Simulation summary

| Formula | Space group | System | Theory | Remark | Result |
|---|---|---|---|---|---|
| Au2InSb | Pmmn | - | r2SCAN | - | DOS within ~0.4 eV of EF 0.338 states/eV per atom |
| CrFeNbTa | P4mm | (110) facet, 4.3 Å film | r2SCAN | - | net magnetization 0.72 μB/atom |
| B3Ir | P-6m2 | (11-20) facet, 4.4 Å film | r²SCAN+D3(BJ)+SOC | - | DOS within ~0.2 eV of EF 0.397 states/eV per atom |
| NbVMn2 | - | (110) film, about 10 Å thick, with Co for the outermost Mn | HSE06 | - | calculated bandgap energy 0.00 eV |
| LaMoN3 | P2_1/m | - | TM | doubtful | orientationally averaged effective hole mass (harmonic average) 1.548 m_e |
| Ag2PtY | I4/mmm | neutral platinum antisite on the yttrium site, 36-atom cell | HSE06 | - | DOS within ~0.4 eV of EF 0.318 states/eV per atom |
| HfN4Nb2V | P3m1 | - | PBEsol | without LO-TO splitting | ω_max(Γ) 673 cm⁻¹ |
| Al3CuPt4 | Fmmm | (100) facet, 9.9 Å film | r²SCAN+SOC | doubtful: it includes the strain energy of another functional's geometry | specific surface energy 1.84 J/m² |